First-principles data

We ran r2SCAN with half a core hole on an O atom (neighbours In at 2.13 Å (which has 5 O), In at 2.15 Å (6 O), In at 2.19 Å (5 O), Zn at 2.24 Å (4 O)) in amorphous indium gallium zinc oxide with an atomic ratio of In:Ga:Zn = 10:1:1 (quenched structure 2, no defects, broadening of 1 eV, energy axis shifted so the ZnO peak matches experiment) (remark: such values missed their lab check; a learned potential made the glass) and found that its O K-edge onset energy (σ = 0.25 Mb) is 531.43 eV, its O K-edge XAS intensity-weighted average energy (IWAE, 528–548 eV) is 538.32 eV, its 1st peak energy in O K-XANES (of 3 peaks) is 533.9 eV, its O K-edge absorption peak energy (2nd of 3 peaks) is 538.3 eV and its energy of the 3rd of 3 absorption maxima at the oxygen K edge is 547.2 eV.
When an O atom (neighbours Ga at 1.95 Å (which has 5 O), Zn at 2.00 Å (4 O), In at 2.10 Å (5 O), In at 2.35 Å (6 O)) in amorphous indium gallium zinc oxide with an atomic ratio of In:Ga:Zn = 3:1:1 (quenched structure 2, no defects, broadening of 1 eV, energy axis shifted so the ZnO peak matches experiment) is calculated with r2SCAN with half a core hole (remark: such values missed their lab check; a learned potential made the glass), the O K-edge onset energy (σ = 0.25 Mb) is 532.01 eV, the O K-edge XAS intensity-weighted average energy (IWAE, 528–548 eV) is 538.68 eV, the 1st peak energy in O K-XANES (of 2 peaks) is 534.8 eV and the O K-edge absorption peak energy (2nd of 2 peaks) is 539.0 eV.
We ran r2SCAN with a full core hole on an O atom (neighbours Zn at 1.95 Å (which has 5 O), In at 2.04 Å (5 O), In at 2.12 Å (6 O); 2.78 Å from the defect) at an O vacancy (charge 0; the missing O was bonded to 4 In; nearest metals In at 2.2 Å, In at 2.2 Å, In at 2.4 Å, In at 2.4 Å and In at 3.1 Å) in amorphous In-Ga-Zn oxide (In:Ga:Zn = 4:2:3) (1 eV broadening, energy scale calibrated to ZnO's measured peak) (remark: such values missed their lab check; a learned potential made the glass) and found that its O K-edge onset energy (σ = 0.25 Mb) is 530.86 eV, its O K-edge XAS intensity-weighted average energy (IWAE, 528–548 eV) is 538.50 eV, its 1st peak energy in O K-XANES (of 4 peaks) is 533.5 eV, its O K-edge absorption peak energy (2nd of 4 peaks) is 536.1 eV, its energy of the 3rd of 4 absorption maxima at the oxygen K edge is 539.0 eV and its location of the 4th of 4 maxima in the O K-edge absorption cross-section is 543.3 eV.
When an O atom (neighbours Ga at 1.87 Å (which has 4 O), In at 2.15 Å (5 O), In at 2.19 Å (5 O); 2.86 Å from the defect) at an O vacancy (charge 0; the missing O was bonded to 3 In; nearest metals In at 1.8 Å, In at 2.3 Å, In at 2.3 Å, Ga at 3.6 Å and Zn at 3.6 Å) in underdense amorphous InGaZnO₄ of density 5.53 g/cm³ (1 eV smearing, energy calibration from the experimental ZnO peak position) is calculated with r2SCAN with a full core hole (remark: such values missed their lab check; a learned potential made the glass), the O K-edge onset energy (σ = 0.25 Mb) is 531.05 eV, the O K-edge XAS intensity-weighted average energy (IWAE, 528–548 eV) is 538.28 eV, the 1st peak energy in O K-XANES (of 3 peaks) is 532.7 eV, the O K-edge absorption peak energy (2nd of 3 peaks) is 535.2 eV and the energy of the 3rd of 3 absorption maxima at the oxygen K edge is 538.9 eV.
We ran r2SCAN with a full core hole on an O atom (of a hydroxyl; neighbours In at 2.15 Å (which has 5 O), In at 2.20 Å (6 O), Zn at 2.27 Å (5 O); H at 0.973 Å; 0.97 Å from the defect) at interstitial H (charge +1; as a hydroxyl; nearest metals Zn at 2.3 Å, In at 2.4 Å, In at 2.5 Å, Zn at 2.6 Å and In at 3.0 Å) in amorphous indium gallium zinc oxide with an atomic ratio of In:Ga:Zn = 5:1:6 (1 eV smearing, energy calibration from the experimental ZnO peak position) (remark: such values missed their lab check; a learned potential made the glass) and found that its O K-edge onset energy (σ = 0.25 Mb) is 533.52 eV, its O K-edge XAS intensity-weighted average energy (IWAE, 528–548 eV) is 539.13 eV, its 1st peak energy in O K-XANES (of 2 peaks) is 536.4 eV and its O K-edge absorption peak energy (2nd of 2 peaks) is 538.8 eV.
When an O atom (neighbours In at 2.07 Å (which has 6 O), Zn at 2.15 Å (5 O), In at 2.23 Å (6 O), In at 2.34 Å (6 O)) in amorphous In-Ga-Zn oxide (In:Ga:Zn = 5:1:3) (defect-free, quenched sample 2, 1 eV broadening, energy scale calibrated to ZnO's measured peak) is calculated with r2SCAN with a full core hole (remark: such values missed their lab check; a learned potential made the glass), the O K-edge onset energy (σ = 0.25 Mb) is 531.21 eV, the O K-edge XAS intensity-weighted average energy (IWAE, 528–548 eV) is 537.96 eV, the 1st peak energy in O K-XANES (of 3 peaks) is 532.6 eV, the O K-edge absorption peak energy (2nd of 3 peaks) is 536.8 eV and the energy of the 3rd of 3 absorption maxima at the oxygen K edge is 538.7 eV.
When an O atom (neighbours Zn at 1.90 Å (which has 4 O), In at 2.09 Å (6 O), In at 2.15 Å (7 O)) in amorphous In-Ga-Zn oxide (In:Ga:Zn = 2:1:1) (defect-free, quenched sample 2, 1 eV broadening, energy scale calibrated to ZnO's measured peak) is calculated with r2SCAN with a full core hole (remark: such values missed their lab check; a learned potential made the glass), the O K-edge onset energy (σ = 0.25 Mb) is 531.58 eV, the O K-edge XAS intensity-weighted average energy (IWAE, 528–548 eV) is 538.38 eV, the 1st peak energy in O K-XANES (of 4 peaks) is 533.1 eV, the O K-edge absorption peak energy (2nd of 4 peaks) is 537.6 eV, the energy of the 3rd of 4 absorption maxima at the oxygen K edge is 543.8 eV and the location of the 4th of 4 maxima in the O K-edge absorption cross-section is 546.3 eV.
When an O atom (neighbours Ga at 1.80 Å (which has 4 O), In at 2.05 Å (6 O), In at 2.26 Å (5 O)) in amorphous In-Ga-Zn oxide (In:Ga:Zn = 1:2:1) (defect-free, quenched sample 4, 1 eV broadening, energy scale calibrated to ZnO's measured peak) is calculated with r2SCAN with a full core hole (remark: such values missed their lab check; a learned potential made the glass), the O K-edge onset energy (σ = 0.25 Mb) is 531.83 eV, the O K-edge XAS intensity-weighted average energy (IWAE, 528–548 eV) is 538.26 eV, the 1st peak energy in O K-XANES (of 2 peaks) is 535.1 eV and the O K-edge absorption peak energy (2nd of 2 peaks) is 537.8 eV.
We ran r2SCAN with a full core hole on a random O atom in amorphous indium gallium zinc oxide with an atomic ratio of In:Ga:Zn = 3:1:2 (pristine) (remark: such values missed their lab check; a learned potential made the glass) and found that its average oxygen K-edge X-ray absorption threshold of 32 sites, taken where the cross section reaches 0.25 Mb with 1 eV broadening and calibration against the measured peak of ZnO is 531.80 eV, its O K-edge XANES onset energy (minimum across 32 sites, 0.25 Mb cross-section criterion, 1 eV broadening, energy scale aligned with the measured ZnO peak) is 530.92 eV, its max E_onset of the O K edge (32 sites, σ_abs = 0.25 Mb, broadening 1 eV, aligned to exp. ZnO peak) is 532.91 eV, its spread (1 s.d.) of the X-ray absorption onset at the oxygen K edge among 32 sites is 0.46 eV, its photon energy at which the O K-edge absorption cross-section rises to 0.25 Mb (mean of the 4 sites where the absorber is bonded to 3 In, 1 eV broadening, calibrated on the experimental ZnO peak) is 531.27 eV and its O K-edge XANES onset at 0.25 Mb (mean of the 8 sites with 3 In and 1 Zn nearest neighbours, broadened by 1 eV, energy scale aligned to the measured ZnO peak) is 531.82 eV.
When an O atom (of a hydroxyl; neighbours In at 2.12 Å (which has 6 O), Zn at 2.15 Å (5 O), In at 2.34 Å (6 O); H at 1.005 Å; 1.0 Å from the defect) at interstitial H (charge +1; as a hydroxyl; nearest metals In at 2.5 Å, In at 2.7 Å, In at 2.8 Å, Zn at 2.8 Å and In at 2.9 Å) in amorphous In-Ga-Zn oxide (In:Ga:Zn = 2:1:2) (1 eV broadening, energy scale calibrated to ZnO's measured peak) is calculated with r2SCAN with a full core hole (remark: such values missed their lab check; a learned potential made the glass; includes a lasting rearrangement of the glass), the O K-edge onset energy (σ = 0.25 Mb) is 532.87 eV, the O K-edge XAS intensity-weighted average energy (IWAE, 528–548 eV) is 539.64 eV, the 1st peak energy in O K-XANES (of 3 peaks) is 534.4 eV, the O K-edge absorption peak energy (2nd of 3 peaks) is 536.7 eV and the energy of the 3rd of 3 absorption maxima at the oxygen K edge is 540.4 eV.
When an O atom (neighbours Zn at 2.04 Å (which has 4 O), Zn at 2.04 Å (5 O), In at 2.14 Å (6 O), In at 2.16 Å (6 O)) in amorphous indium-zinc oxide (1:3 In:Zn) (quenched structure 3, no defects, broadening of 1 eV, energy axis shifted so the ZnO peak matches experiment) is calculated with r2SCAN with half a core hole (remark: such values missed their lab check; a learned potential made the glass), the O K-edge onset energy (σ = 0.25 Mb) is 531.77 eV, the O K-edge XAS intensity-weighted average energy (IWAE, 528–548 eV) is 538.58 eV and the oxygen K-shell absorption peak energy Ep (only peak) is 536.6 eV.
When an O atom (neighbours Zn at 1.94 Å (which has 4 O), Ga at 1.98 Å (4 O), In at 2.24 Å (5 O), In at 2.32 Å (6 O); 2.32 Å from the defect) at an O vacancy (charge +2; the missing O was bonded to 2 Ga and 1 Zn; nearest metals Ga at 2.1 Å, Zn at 2.4 Å, Zn at 3.1 Å, Ga at 3.2 Å and Zn at 3.5 Å) in amorphous indium gallium zinc oxide with an atomic ratio of In:Ga:Zn = 1:1:2 (1 eV smearing, energy calibration from the experimental ZnO peak position) is calculated with r2SCAN with a full core hole (remark: such values missed their lab check; a learned potential made the glass), the O K-edge onset energy (σ = 0.25 Mb) is 532.10 eV, the O K-edge XAS intensity-weighted average energy (IWAE, 528–548 eV) is 538.32 eV, the 1st peak energy in O K-XANES (of 2 peaks) is 533.5 eV and the O K-edge absorption peak energy (2nd of 2 peaks) is 539.3 eV.